Simulation summary

Compound	Space group	Case	Theory	Remark	Result
Pt4BSi	C2/m	-	MACE-MPA-0 (machine-learned potential)	-	min. optical phonon freq. at Γ (imag. as negative) -123.8 1/cm
C12H20CoN2O12	C2/m	at 0.5 GPa	PBEsol+DMFT	-	calculated bandgap 1.95 eV
Ti2SiGeO8	I-4m2	-	r2SCAN	-	conduction-band effective mass 3.59 m_0
Fe2Sb3 (iron antimonide)	R-3c	-	rVV10	doubtful	min. optical phonon freq. at Γ (imag. as negative) 72.30 1/cm
In6AlN3As4	R3m	-	PBEsol	-	density of electronic states g(E) within roughly 0.4 eV on either side of the Fermi level 0.341 states/eV per atom
W-Mo compound W5Mo7	P2/m	(001) plane strained biaxially by +2%	PET-OMat-S (machine-learned potential)	-	strain energy 17.39 meV atom⁻¹; average in-plane normal stress (+ tensile, − compressive) 8.567 GPa
Ba3ZnAs2O	P4/mmm	at 0.5 GPa	LDA	-	hole effective mass (harmonic mean over directions) 0.254 m_0
HfTiSiGe	P21/m	(001) plane strained biaxially by +2.4%	TPSS	-	density of electronic states g(E) within roughly 0.2 eV on either side of the Fermi level 0.388 states/eV per atom
Sc-Ag-Ni-Li compound Sc4AgNi2Li	R-3m	-	PET-OMat-S (machine-learned potential)	-	bulk modulus 78 GPa
C9H8ClNO3	P-1	external pressure of 1.5 GPa	mBJ	-	calculated bandgap 3.63 eV
Ti-Rh-Co-Cu compound TiRhCoCu	Pmmm	-	MACE-MPA-0 (machine-learned potential)	-	min. optical phonon freq. at Γ (imag. as negative) 151.5 1/cm
TiMoReS6	Cm	+2.4% uniaxial strain along [100]	r²SCAN+D3(BJ)	-	density of electronic states g(E) within roughly 0.2 eV on either side of the Fermi level 0.172 states/eV per atom; strain energy 0.905 meV atom⁻¹; σ (uniaxial, tension positive) 0.697 GPa